DFT results

compound  symmetry  system  theory  remark  result
NbW3Se5Te3  Cm  +1% biaxial strain in the (100) plane  rev-vdW-DF2  -  E$_{strain}$ 2.554 meV/atom; average in-plane stress (σ$_{xx}$ + σ$_{yy}$)/2 (tensile > 0) 1.720 GPa
Na$_3$As  Fm$\bar{3}$m  uniaxial [110] strain of -1.5%  DFT (PBEsol)  -  E$_{strain}$ 0.663 meV/atom; uniaxial stress σ (positive in tension) -0.455 GPa
1T-HfSe$_2$  P$\bar{3}$m1  [11$\bar{2}$0]–[0001] shear strain: +1.5%  optB88-vdW  -  E$_{strain}$ 0.175 meV/atom; shear stress τ 0.147 GPa
Ba$_3$HfSn$_2$O$_9$  P4/mmm  biaxially strained by -3% in the (001) plane  optB88-vdW  -  E$_{strain}$ 27.01 meV/atom; average in-plane stress (σ$_{xx}$ + σ$_{yy}$)/2 (tensile > 0) -10.38 GPa
FeCo$_2$Pt  Cm  uniaxial [001] strain of +0.75%  SevenNet-l3i5 (machine-learned potential)  -  E$_{strain}$ 0.598 meV/atom; uniaxial stress σ (positive in tension) 2.065 GPa
HfSnSi$_2$O$_8$  I$\bar{4}$m2  (001) biaxial strain, ε$_∥$ = -3.6%, ε$_⊥$ = 0  DFT (PBEsol)  -  E$_{strain}$ 46.43 meV/atom; average in-plane stress (σ$_{xx}$ + σ$_{yy}$)/2 (tensile > 0) -21.08 GPa
ordered Hf$_{0.25}$Zr$_{0.75}$O$_2$  P$\bar{4}$m2  biaxially strained by +1.5% in the (001) plane  PET-OMat-S (machine-learned potential)  -  E$_{strain}$ 8.479 meV/atom; average in-plane stress (σ$_{xx}$ + σ$_{yy}$)/2 (tensile > 0) 7.673 GPa
SrCeO$_3$  P3m1  biaxially strained by -4.5% in the (0001) plane  DFT (PBE)  -  E$_{strain}$ 51.84 meV/atom; average in-plane stress (σ$_{xx}$ + σ$_{yy}$)/2 (tensile > 0) -12.26 GPa
FeCoPdCu  Pmmm  biaxially strained by +1.5% in the (001) plane  PET-OMat-S (machine-learned potential)  -  E$_{strain}$ 4.244 meV/atom; average in-plane stress (σ$_{xx}$ + σ$_{yy}$)/2 (tensile > 0) 3.528 GPa
alpha-quartz-type FePO$_4$  -  biaxially strained by -1% in the (11$\bar{2}$0) plane  PET-OMat-S (machine-learned potential)  not the ground state  E$_{strain}$ 0.498 meV/atom; average in-plane stress (σ$_{xx}$ + σ$_{yy}$)/2 (tensile > 0) -0.550 GPa
RuRhCo$_2$Al$_4$  Pmm2  uniaxial strain ∥ [001]: +1.5%, transverse dimensions constant  MACE-MPA-0 (machine-learned potential)  -  E$_{strain}$ 2.976 meV/atom; uniaxial stress σ (positive in tension) 4.944 GPa
Au$_2$CuSn$_3$  P$\bar{3}$m1  uniaxial [0001] strain of +0.75%  PET-OMat-S (machine-learned potential)  -  E$_{strain}$ 0.325 meV/atom; uniaxial stress σ (positive in tension) 0.592 GPa
24R-SiC  R3m  biaxially strained by -1% in the (0001) plane  Tersoff (force field)  -  E$_{strain}$ 3.913 meV/atom; average in-plane stress (σ$_{xx}$ + σ$_{yy}$)/2 (tensile > 0) -6.161 GPa
MgZn$_5$O$_6$  P3m1  biaxially strained by +2% in the (0001) plane  rigid-ion Morse (force field)  -  E$_{strain}$ 4.490 meV/atom; average in-plane stress (σ$_{xx}$ + σ$_{yy}$)/2 (tensile > 0) 2.821 GPa
CoPt$_4$Pd$_3$Si$_8$  Pm  uniaxial [100] strain of +1.2%  PET-OMat-S (machine-learned potential)  -  E$_{strain}$ 0.750 meV/atom; uniaxial stress σ (positive in tension) 1.387 GPa
Co$_2$HfSi$_2$  I4/mmm  (001) biaxial strain, ε$_∥$ = +2.4%, ε$_⊥$ = 0  PET-OMat-S (machine-learned potential)  -  E$_{strain}$ 19.35 meV/atom; average in-plane stress (σ$_{xx}$ + σ$_{yy}$)/2 (tensile > 0) 9.093 GPa
Hf$_5$ZrN$_6$  P2/m  (001) biaxial strain, ε$_∥$ = +2%, ε$_⊥$ = 0  PET-OMat-S (machine-learned potential)  -  E$_{strain}$ 15.89 meV/atom; average in-plane stress (σ$_{xx}$ + σ$_{yy}$)/2 (tensile > 0) 10.39 GPa
Sr$_2$SiCO$_6$  R32  biaxially strained by +1% in the (0001) plane  PET-OMat-S (machine-learned potential)  -  E$_{strain}$ 1.086 meV/atom; average in-plane stress (σ$_{xx}$ + σ$_{yy}$)/2 (tensile > 0) 1.054 GPa
ScIn$_3$O$_6$  R3  biaxially strained by +0.8% in the (0001) plane  MACE-MPA-0 (machine-learned potential)  -  E$_{strain}$ 1.534 meV/atom; average in-plane stress (σ$_{xx}$ + σ$_{yy}$)/2 (tensile > 0) 2.368 GPa
Ru$_5$NiGe$_3$Si$_3$  Imm2  uniaxial [010] strain of +0.8%  PET-OMAD-S (machine-learned potential)  -  E$_{strain}$ 0.547 meV/atom; uniaxial stress σ (positive in tension) 1.650 GPa
ordered PtS$_{0.5}$Se$_{1.5}$  -  two-dimensional structure, both in-plane lattice constants changed by +4.8%  PET-OMat-S (machine-learned potential)  -  E$_{strain}$ 45.24 meV/atom; avg. in-plane σ$_{2D}$ (tension > 0) 3.534 N/m
Ba$_2$TiSnO$_6$  P4/mmm  uniaxial [110] strain of +4.5%  rigid-ion Morse (force field)  -  E$_{strain}$ 18.29 meV/atom; uniaxial stress σ (positive in tension) 9.453 GPa
GaAlSe3  C2/m  +2% biaxial strain in the (001) plane, other dimensions held  DFT (PBE)  -  E$_{strain}$ 7.067 meV/atom; average in-plane stress (σ$_{xx}$ + σ$_{yy}$)/2 (tensile > 0) 2.578 GPa
LiSbSe2  -  sheet, +1% biaxial strain in its plane  MACE-MPA-0+D3(BJ) (machine-learned potential)  -  E$_{strain}$ 1.494 meV/atom; avg. in-plane σ$_{2D}$ (tension > 0) 1.203 N/m